formula	space group	case	method	remark	result	experiment
tetragonal indium gallium telluride In₃GaTe₄	I422	-	PET-MAD-S 1.6 (machine-learned potential)	-	lowest optical-branch frequency at the BZ center (negative for an imaginary mode) -52.99 cm⁻¹	-
tetragonal CHfNTi	P4/mmm	+2% biaxial strain in the (001) plane, other dimensions held	PBEsol	-	lowest optical-branch frequency at the BZ center (negative for an imaginary mode) 215.2 cm⁻¹	-
orthorhombic magnesium zirconium oxide MgZr₂O₅	Cmcm	-	SevenNet-0+D3(BJ) (machine-learned potential)	-	lowest optical-branch frequency at the BZ center (negative for an imaginary mode) 81.98 cm⁻¹	-
tetragonal lutetium magnesium aluminum carbide LuMgAlC₂	P-4m2	-	PET-OMAD-S (machine-learned potential)	-	lowest optical-branch frequency at the BZ center (negative for an imaginary mode) 133.7 cm⁻¹	-
rhombohedral AlAsBN	R3m	-2.25% biaxial strain in the (10-10) plane	LDA	-	lowest optical-branch frequency at the BZ center (negative for an imaginary mode) 147.6 cm⁻¹	-
paraguanajuatite (dibismuth triselenide)	-	-	PBE+D3	-	lowest optical-branch frequency at the BZ center (negative for an imaginary mode) 43.64 cm⁻¹	-
SrMg2Pb	P4/mmm	-	PBEsol	-	lowest optical-branch frequency at the BZ center (negative for an imaginary mode) 64.85 cm⁻¹	-
orthorhombic magnesium cadmium zinc selenide MgCd₂ZnSe₄	Amm2	-3.6% uniaxial strain along [100], other dimensions held	PBEsol	-	lowest optical-branch frequency at the BZ center (negative for an imaginary mode) 27.54 cm⁻¹	-
trigonal Se₂Sn₃Te	P-3m1	+1.5% biaxial strain in the (0001) plane, other dimensions held	SevenNet-0 (machine-learned potential)	-	lowest optical-branch frequency at the BZ center (negative for an imaginary mode) -50.08 cm⁻¹	-
monoclinic zirconium orthogermanate	P2₁	-	rigid-ion Morse (force field)	doubtful: it relaxed to a cell whose proportions differ from the given one's by over 8%	lowest optical-branch frequency at the BZ center (negative for an imaginary mode) 96.75 cm⁻¹	-
rhombohedral elemental antimony	R-3m	-1.5% biaxial strain in the (0001) plane	PBE	-	lowest optical-branch frequency at the BZ center (negative for an imaginary mode) 120.4 cm⁻¹	-
hexagonal silicon(IV) oxide	P6₄22	-1.6% biaxial strain in the (0001) plane	PET-MAD-S 1.6 (machine-learned potential)	-	lowest optical-branch frequency at the BZ center (negative for an imaginary mode) -96.60 cm⁻¹	-
B2 caesium chloride	-	+1% biaxial strain in the (111) plane, other dimensions held	PBEsol	-	lowest optical-branch frequency at the BZ center (negative for an imaginary mode) 85.11 cm⁻¹; average ε_∞ 2.945; static refractive index n(0) averaged over directions 1.716; birefringence Δn (n_e − n_o) 0.003	unstrained CsCl (Pm-3m): electronic permittivity 2.63 (290 K), refractive index 1.6418 (at 589 nm)
orthorhombic GeSi₇	Pmm2	at 4 GPa	PBEsol	-	lowest optical-branch frequency at the BZ center (negative for an imaginary mode) 94.43 cm⁻¹	-
Ti2SiGe	C2/m	-1% biaxial strain in the (001) plane	r²SCAN	-	lowest optical-branch frequency at the BZ center (negative for an imaginary mode) 23.53 cm⁻¹	-
wurtzite InN	P63mc	+3% biaxial strain in the (0001) plane, other dimensions held	GFN1-xTB (tight binding)	-	lowest optical-branch frequency at the BZ center (negative for an imaginary mode) 68.68 cm⁻¹	-